{"compound": "Ac3NpN4", "space_group": "Pmn21", "method": "r²SCAN", "shortest Np–N distance [Å]": 2.21, "shortest Ac–N distance [Å]": 2.51}
{"compound": "Y2FeIr3P4", "space_group": "P-4m2", "method": "r²SCAN", "shortest Ir–P distance [Å]": 2.33, "shortest Fe–P distance [Å]": 2.40, "shortest Y–P distance [Å]": 3.05}
{"compound": "Ag5 Pt1 Y6", "space_group": "Cmmm", "method": "r²SCAN", "shortest Y–Pt distance [Å]": 3.03, "shortest Y–Ag distance [Å]": 3.06}
{"compound": "Ag3TcBr2F6", "space_group": "C2/m", "method": "r²SCAN", "shortest Tc–F distance [Å]": 1.90, "shortest Ag–F distance [Å]": 2.54, "shortest Ag–Br distance [Å]": 2.56}
{"compound": "Ca1 Ga2 S2 Se2", "space_group": "Cccm", "method": "r²SCAN", "shortest Ga–S distance [Å]": 2.29, "shortest Ga–Se distance [Å]": 2.39, "shortest Ca–Se distance [Å]": 3.07}
{"compound": "CsRb3Se2", "space_group": "Pmc21", "method": "r2SCAN+rVV10", "shortest Rb–Se distance [Å]": 3.32, "shortest Cs–Se distance [Å]": 3.60}
{"compound": "Co1 In6 Sn2", "space_group": "P6̄2m", "method": "r²SCAN", "shortest Co–In distance [Å]": 2.72, "shortest In–Sn distance [Å]": 3.03}
{"compound": "Ni2RuIr", "space_group": "Cm", "method": "r²SCAN", "shortest Ni–Ru distance [Å]": 2.53, "shortest Ni–Ir distance [Å]": 2.54}
{"compound": "C₁₀H₁₄BrN₃O₂", "space_group": "Cc", "method": "r2SCAN+rVV10", "shortest H–O distance [Å]": 0.97, "shortest H–N distance [Å]": 1.04, "shortest C–H distance [Å]": 1.08, "shortest C–N distance [Å]": 1.33, "shortest H–Br distance [Å]": 2.30}
{"compound": "Al2 Ca2 Fe1 O13 Si3", "space_group": "P2₁/m", "method": "r2SCAN+U", "shortest Si–O distance [Å]": 1.58, "shortest Al–O distance [Å]": 1.82, "shortest Fe–O distance [Å]": 1.92, "shortest Ca–O distance [Å]": 2.22}
{"compound": "Cr2 Mg1 O16 P4 Sb2", "space_group": "P1̄", "method": "r2SCAN+U", "shortest P–O distance [Å]": 1.49, "shortest Cr–O distance [Å]": 1.98, "shortest Sb–O distance [Å]": 2.00, "shortest Mg–O distance [Å]": 2.03}
{"compound": "Au8Zn2Sn", "space_group": "C2/m", "method": "r²SCAN", "shortest Au–Zn distance [Å]": 2.57, "shortest Au–Sn distance [Å]": 2.85}